Calculated properties

## Ti(C2H5)Br3(ads) on Al3Ti(110) with Al termination
rev-vdW-DF2 results
Ti-H bond length within the adsorbate: 2.09 Å
C-C bond length within the adsorbate: 1.54 Å